LaScO3 in its perovskite form, film orientation: (001), biaxial strain: -3%, space group: P21/m, axes: pseudocubic with a ≤ b, single domain, fixed strain, 0 K; GGA-PBEsol (remark: not checked against measurements); mean static permittivity: 29.6; static permittivity normal to the film: 36.9; static permittivity along a: 24.4; static permittivity along b: 27.7; static permittivity along c: 36.9
clean, distorted cubic TaN(100) surface, Cl atom (bonded to Si, and to Ta of the surface) of intact adsorbed SiMe3Cl, at a coverage of 0.65/nm²; r²SCAN on r²SCAN+rVV10 geometries (remark: the thin slab distorts; the surface is metastable, as it has a lower form; at best metastable, as a reacted form is lower); Bader charge of Cl (ground state): -0.77 e
coupled transfer of 2 e⁻ and 2 H⁺ to the [SbF2(OH)4]⁻ anion in water to form [SbF2(OH)2]⁻ plus 2 H2O; r²SCAN-D4/SMD//B3LYP-D4 with no outer waters (remark: the same calculation in ωB97M-V/SMD missed its lab check; the method's mean absolute error on like measurements is 0.26 V); standard reduction potential vs SHE: 0.41 V
clean Si0.75Ge0.25(001)-2×1, band of the Ge-H stretch of GeH3 bonded to Si (one mode per cell) at the reacting site after the step GeH4(g) → GeH3* + H* (at the two atoms of one dimer (bare Si and bare Si)), cell covering 2.4 square nanometres; GGA-PBEsol (remark: not checked against measurements; the product may have lower forms; rough, from few k-points); infrared intensity (per cell, summed over both in-plane directions): 56 km/mol